Crystal  Symmetry  Method  Result
Li2Cu2TeO6  C2/m  DFT-r2SCAN  elastic constant (C46) -8.2 GPa
tavorite lithium vanadium fluorophosphate  -  r2SCAN+U  bulk over shear modulus 1.62; longitudinal sound speed 7.01 km/s; transverse sound speed 4.08 km/s; mean sound speed 4.53 km/s; Debye temperature 608 K; minimum lattice thermal conductivity 1.7 W/(m K)